Simulation summary

MoNi14Ga (P4/mmm), Pt substituting for Ni (site 1 of 5), 1 in 28; PBEsol; DOS near EF (about ±0.4 eV): 1.425 states/eV per atom; DOS spin polarization near EF: -26.39 %; net spin magnetisation per cell: 7.306 μB; maximum spin magnetic moment on a single atom: 0.618 μB
Fe4Ge2Zr (P42/mnm); rVV10; DOS near EF (about ±0.4 eV): 0.905 states/eV per atom; DOS spin polarization near EF: -2.93 %; maximum spin magnetic moment on a single atom: 0.961 μB
AgBa2Ga3 (Fmmm), strontium at the barium position (Sr_Ba) (next to 2 Ag and 10 Ga), on 1 of 8 sublattice sites; HSE06; DOS near EF (about ±0.4 eV): 0.533 states/eV per atom
Y2AlIr3 (R-3m); r2SCAN; DOS near EF (about ±0.4 eV): 0.554 states/eV per atom